Task: estimate the PBEsol result for TaNb8 (I4/mmm).
Answer: calculated energy gap 0.0 eV

Q: What does r2SCAN give for the (010) surface of Mn₃FeGe₂ (Amm2)?
A: The surface energy γ is 1.2 J/m².

Task: estimate the r2SCAN+rVV10 result for Sc₃TiO (Pm-3m).
Answer: max. atomic moment 1.66 Bohr magnetons, magnetization 0.00 T, modulus of the electron spin polarization P(EF) 0.00 % and energy gain of the FM state over the most stable alternative spin configuration -98 meV per magnetic atom

Q: What does r2SCAN give for the (041) surface of Zn₁₆TeSe₁₅ (Cm)?
A: The surface energy γ is 0.4 J/m².

Task: estimate the r2SCAN result for the (30-32) surface of YPdSn (P-62m).
Answer: vacuum work function 3.8 eV

Task: estimate the r2SCAN+rVV10 result for the (001) surface of Li₂ZnSnS₄ (I-42m).
Answer: VBM depth below vacuum 4.7 eV

Task: estimate the optB86b-vdW result for the (001) surface of Cu₂Te₃ (C2/m).
Answer: surface energy γ 0.4 J/m²

Task: estimate the HSE06 result for GaSeCl (Pnnm).
Answer: calculated minimum direct band gap 3.72 eV

Task: estimate the a hydrogen-like model (on r2SCAN+rVV10's band mass) result for Sb on Ag's site in Ag2HgGeTe2Se2 (C2) (remark: a hydrogen-like estimate).
Answer: DD-RSH-CAM donor transition level below the conduction band minimum 0.01 eV and depth of the deepest CTL from the closest band edge (DD-RSH-CAM functional) 0.03 eV

Q: What does DD-r2SCANH with spin-orbit coupling give for SbO(PO₄) (C2/c)?
A: The calculated energy gap is 6.9 eV.

Task: estimate the r2SCAN result for the (001) surface of MgPt₅As (P4/mmm).
Answer: r2SCAN-calculated adsorption energy E_ads for CO -1.61 eV

Q: What does r2SCAN give for the (001) surface of TiAg3 (Pmmn)?
A: The vacuum work function is 4.0 eV.

Q: What does r2SCAN give for Ca₄Zr₃TaV₈O₃₂ (I-42m)?
A: The magnetic moment per atom is 0.0 μB per atom.

Q: What does HSE06 give for AgGa₅S₈ (P-42m)?
A: The calculated energy gap is 2.3 eV.

Q: What does r2SCAN+U give for the (111) surface of Ni₂Te₃O₈ (C2/c)?
A: The cation-site H₂O adsorption energy is -0.93 eV, the cation-site CO adsorption energy is -0.48 eV and the CO adsorption energy minus H₂O adsorption energy on a metal/metalloid cation is 0.45 eV.

Task: estimate the r2SCAN result for Pr₃Ni (Pnma) (remark: 4f moments left out).
Answer: magnetic moment per atom 0.1 μB per atom

Task: estimate the r2SCAN+U result for NaMg₄V₃O₁₂ (I-42d).
Answer: formation enthalpy -2.7 eV per atom

Task: estimate the r2SCAN result for SnGeTe₂ (Pm).
Answer: modulus of rigidity 20 GPa and elastic modulus (E) 48 GPa

Q: What does r2SCAN give for Hg2InSb5 (Cm)?
A: The D_calc is 7.73 g cm⁻³, the energy relative to competing phases is 201 meV/atom, the cohesive energy is 1.87 eV per atom and the electronic DOS g(EF) is 0.52 per eV per atom.

Q: What does RPBE give for the (112) surface of TaNi2 (I4/mmm)?
A: The ΔE_O (RPBE) is -1.25 eV.

Q: What does r2SCAN give for Fe₃CoAl₄ (P4/mmm)?
A: The lowest E_f (antisite pair) is 0.33 eV.

Task: estimate the HSE06 result for Ag₂O₃ (Fdd2) (remark: the crystal is unstable).
Answer: energy cost of O₂ loss -1.57 eV per molecule

Q: What does r2SCAN give for the (210) surface of MoCoB₂ (Pnma) (ISPIN = 1)?
A: The surface energy γ is 2.7 J/m².

Task: estimate the r2SCAN result for LiMgF₃ (R3c).
Answer: bulk modulus B0 83 GPa